Calculations on an Ir<sub>V</sub> center in gurimite (barium orthovanadate) (1-in-8 replacement) with DFT-r2SCAN yield a lattice parameter along the a axis of 5.806 Å, a unit-cell parameter c of 21.38 Å, a mean distance between the dopant and its 4 nearest neighbours of 1.866 Å and a ΔV<sub>atom</sub>/V<sub>atom</sub> of 0.471 %.

With DFT-r2SCAN, we obtain for an Au<sub>Cu</sub> center (site 2 of 2) in Cu<sub>3</sub>Sn in I4/mmm, No. 139 (1-in-24 replacement) a lattice parameter along the a axis of 3.904 Å, a unit-cell parameter c of 7.482 Å, a mean distance between the dopant and its 12 nearest neighbours of 2.782 Å and a ΔV<sub>atom</sub>/V<sub>atom</sub> of 1.632 %.

With DFT-r2SCAN, we obtain for Na substituting for Sr in SrLa2Ag in P4mm (1 in 8) a lattice parameter along the a axis of 3.824 Å, a unit-cell parameter c of 9.549 Å, a mean distance between the dopant and its 13 nearest neighbours of 3.772 Å and a ΔV<sub>atom</sub>/V<sub>atom</sub> of -0.881 %.

Calculations on As substituting for Te (site 1 of 3) in a sheet of W2SeTe3 (1 in 18) with DFT-r2SCAN yield a lattice parameter along the a axis of 3.485 Å, a lattice parameter b of 6.039 Å, a vertical height h between the lowest and highest atoms of 3.727 Å, a mean distance between the dopant and its 3 nearest neighbours of 2.563 Å and a change in the in-plane area per atom of -0.548 %.

With DFT-r2SCAN, we obtain for ZrPtGe in P63mc a lattice parameter along the a axis of 4.297 Å and a unit-cell parameter c of 6.746 Å.

With DFT-HSE06, we obtain for ZrVO<sub>4</sub> in C2/m, No. 12 a lattice parameter along the a axis of 12.73 Å, a lattice parameter b of 3.859 Å and a unit-cell parameter c of 6.665 Å.

Calculations on a Si<sub>In</sub> center in InNbO<sub>4</sub> (indium orthoniobate) in Pnc2, No. 30 (1-in-4 replacement) with DFT-r2SCAN yield a lattice parameter along the a axis of 5.098 Å, a lattice parameter b of 4.746 Å, a unit-cell parameter c of 5.653 Å, a mean distance between the dopant and its 6 nearest neighbours of 1.834 Å and a ΔV<sub>atom</sub>/V<sub>atom</sub> of -6.277 %.

Calculations on a Mn<sub>Mg</sub> center in Mg<sub>3</sub>Y<sub>2</sub>Cu in P6<sub>3</sub>/mmc, No. 194 (5.56% Mn doping) with DFT-PBEsol yield a lattice parameter along the a axis of 5.818 Å, a unit-cell parameter c of 9.119 Å, a mean distance between the dopant and its 12 nearest neighbours of 3.007 Å and a ΔV<sub>atom</sub>/V<sub>atom</sub> of -1.330 %.

Calculations on ordered BaMg<sub>0.75</sub>Zn<sub>0.25</sub> in P4/mmm, No. 123 with DFT-r2SCAN yield a lattice parameter along the a axis of 4.227 Å and a unit-cell parameter c of 17.77 Å.

With r2SCAN+D3(BJ), we obtain for InSiTe<sub>3</sub> in P-31m, No. 162 a lattice parameter along the a axis of 7.074 Å and a unit-cell parameter c of 7.215 Å.

With DFT-HSE06, we obtain for a P<sub>S</sub> center (next to 1 Ba and 5 Sr) in ordered Ba<sub>0.25</sub>Sr<sub>0.75</sub>S in Cmmm, No. 65 (1-in-16 replacement) a lattice parameter along the a axis of 8.706 Å, a lattice parameter b of 12.27 Å, a unit-cell parameter c of 4.347 Å, a mean distance between the dopant and its 6 nearest neighbours of 3.116 Å and a ΔV<sub>atom</sub>/V<sub>atom</sub> of 0.569 %.

Calculations on V<sub>2</sub>Ga in Fmmm, No. 69 with DFT-r2SCAN yield a lattice parameter along the a axis of 4.420 Å, a lattice parameter b of 4.423 Å, a unit-cell parameter c of 8.425 Å, a ρ of 6.921 g/cc, an average nearest-neighbour interatomic distance of 2.569 Å and an avg. distance from Ga to its 10 NNs of 2.681 Å.

With r2SCAN+D3(BJ), we obtain for a Te<sub>Ag</sub> center in AgNCO in P2<sub>1</sub>/m, No. 11 (1-in-8 replacement) a lattice parameter along the a axis of 3.280 Å, a lattice parameter b of 6.189 Å, a unit-cell parameter c of 5.888 Å, a mean distance between the dopant and its 2 nearest neighbours of 2.280 Å and a ΔV<sub>atom</sub>/V<sub>atom</sub> of 4.926 %.

With DFT-r2SCAN, we obtain for Cd substituting for Ag (10-fold site) in SrAuAg2 in R3m (1 in 16) a lattice parameter along the a axis of 4.706 Å, a unit-cell parameter c of 15.50 Å, a mean distance between the dopant and its 10 nearest neighbours of 3.095 Å and a ΔV<sub>atom</sub>/V<sub>atom</sub> of 0.707 %.

With DFT-r2SCAN, we obtain for Hf<sub>2</sub>Zr<sub>4</sub>Nb<sub>2</sub>CN<sub>7</sub> in Cm, No. 8 (pair in the far arrangement) a lattice parameter along the a axis of 12.85 Å, a lattice parameter b of 6.420 Å, a unit-cell parameter c of 9.092 Å and a shortest C···C pair distance d<sub>min</sub> of 5.560 Å.

With DFT-r2SCAN, we obtain for BaPdSbO6 in No. 149 a lattice parameter along the a axis of 5.254 Å and a unit-cell parameter c of 5.840 Å.

Calculations on beta-cobalt monoaluminide with DFT-r2SCAN yield a lattice parameter along the a axis of 2.821 Å, a ρ of 6.353 g/cc, an average nearest-neighbour interatomic distance of 2.443 Å and an avg. distance from Co to its 8 NNs of 2.443 Å. As measured, it has a = 2.86 Å (CsCl type) and a density of 6.04 g/cm³ (given as specific gravity).

With DFT-PBEsol, we obtain for Ga2S3 in Cm a lattice parameter along the a axis of 15.95 Å, a lattice parameter b of 3.650 Å, a unit-cell parameter c of 8.912 Å, a ρ of 3.325 g/cc, an average nearest-neighbour interatomic distance of 2.240 Å and a β (conventional cell) of 114.9 deg. Measurements on Ga2S3 (α) find a density of 3.65 g/cm³.

With DFT-r2SCAN, we obtain for a Pb<sub>Al</sub> center (5-fold site) in La<sub>2</sub>Ag<sub>2</sub>Al<sub>3</sub> in C2/m, No. 12 (1-in-12 replacement) a lattice parameter along the a axis of 11.07 Å, a lattice parameter b of 4.626 Å, a unit-cell parameter c of 6.920 Å, a mean distance between the dopant and its 5 nearest neighbours of 2.908 Å and a ΔV<sub>atom</sub>/V<sub>atom</sub> of 1.730 %.

With DFT-r2SCAN, we obtain for Ir8Pt in I4/mmm a lattice parameter along the a axis of 8.182 Å, a unit-cell parameter c of 3.851 Å, a ρ of 22.32 g/cc, an average nearest-neighbour interatomic distance of 2.688 Å and a smallest interatomic separation of 2.675 Å.

With DFT-r2SCAN, we obtain for a Li<sub>Pb</sub> center (site 4 of 7) in Pb<sub>7</sub>S<sub>3</sub>SeTe<sub>3</sub> in Cm, No. 8 (1-in-21 replacement) a lattice parameter along the a axis of 7.546 Å, a lattice parameter b of 4.405 Å, a unit-cell parameter c of 25.53 Å, a mean distance between the dopant and its 6 nearest neighbours of 3.080 Å and a ΔV<sub>atom</sub>/V<sub>atom</sub> of -0.679 %.

With DFT-r2SCAN, we obtain for Al substituting for Ni (6-fold site) in ScNi5 in P6/mmm (3.33% Al) a lattice parameter along the a axis of 4.722 Å, a unit-cell parameter c of 3.917 Å, a mean distance between the dopant and its 6 nearest neighbours of 2.411 Å and a ΔV<sub>atom</sub>/V<sub>atom</sub> of 0.759 %.

Calculations on HgAl<sub>2</sub>Po<sub>4</sub> in I-4, No. 82 with DFT-r2SCAN yield a lattice parameter along the a axis of 6.403 Å and a unit-cell parameter c of 12.25 Å.

Calculations on PdNi<sub>4</sub>Cu<sub>3</sub> in P2/c, No. 13 with DFT-r2SCAN yield a lattice parameter along the a axis of 4.352 Å, a lattice parameter b of 5.131 Å and a unit-cell parameter c of 8.376 Å.

Calculations on Mg<sub>4</sub>Bi<sub>2</sub>N in I4/mmm, No. 139 with DFT-r2SCAN yield a lattice parameter along the a axis of 4.350 Å, a unit-cell parameter c of 14.97 Å, a ρ of 6.202 g/cc, an average nearest-neighbour interatomic distance of 2.397 Å and a smallest interatomic separation of 2.129 Å.

Calculations on La<sub>2</sub>Co<sub>2</sub>GeSi in P4mm, No. 99 with DFT-PBEsol yield a lattice parameter along the a axis of 4.057 Å and a unit-cell parameter c of 7.092 Å.

With DFT-r2SCAN, we obtain for BaSr<sub>4</sub>Ca<sub>4</sub> in I4/mmm, No. 139 a lattice parameter along the a axis of 12.48 Å and a unit-cell parameter c of 5.929 Å.

Calculations on P substituting for Te (next to 4 Te and 2 Zr) in ZrTe5 in Cmcm (1 in 30) with r2SCAN+D3(BJ) yield a lattice parameter along the a axis of 3.991 Å, a lattice parameter b of 14.84 Å, a unit-cell parameter c of 13.55 Å, a mean distance between the dopant and its 6 nearest neighbours of 2.935 Å and a ΔV<sub>atom</sub>/V<sub>atom</sub> of -0.975 %.

With DFT-r2SCAN, we obtain for a Sn<sub>Al</sub> center (next to 2 Co and 6 Fe) in FeCoAl<sub>2</sub> in Pmma, No. 51 (1-in-16 replacement) (remark: doubtful: the cells may be in different spin or electronic states, so their differences needn't come from the stated change) a lattice parameter along the a axis of 4.093 Å, a lattice parameter b of 2.869 Å, a unit-cell parameter c of 8.194 Å, a mean distance between the dopant and its 8 nearest neighbours of 2.556 Å and a ΔV<sub>atom</sub>/V<sub>atom</sub> of 5.268 %.

Calculations on a S<sub>O</sub> center (next to 3 Cd and 1 Zn) in Cd<sub>2</sub>ZnO<sub>3</sub> in Imm2, No. 44 (6.67% S doping) with DFT-HSE06 yield a lattice parameter along the a axis of 3.471 Å, a lattice parameter b of 10.58 Å, a unit-cell parameter c of 4.943 Å, a mean distance between the dopant and its 4 nearest neighbours of 2.425 Å and a ΔV<sub>atom</sub>/V<sub>atom</sub> of 2.908 %.

With DFT-r2SCAN, we obtain for a Sr<sub>La</sub> center in La<sub>2</sub>Au<sub>2</sub>Ga in P4/mbm, No. 127 (1-in-12 replacement) a lattice parameter along the a axis of 8.034 Å, a unit-cell parameter c of 4.010 Å, a mean distance between the dopant and its 10 nearest neighbours of 3.345 Å and a ΔV<sub>atom</sub>/V<sub>atom</sub> of 0.229 %.

Calculations on Pb substituting for Al (site 1 of 2) in ScInAl2N4 in Pmm2 (1 in 8) with DFT-r2SCAN yield a lattice parameter along the a axis of 3.091 Å, a lattice parameter b of 4.472 Å, a unit-cell parameter c of 6.206 Å, a mean distance between the dopant and its 6 nearest neighbours of 2.314 Å and a ΔV<sub>atom</sub>/V<sub>atom</sub> of 5.249 %.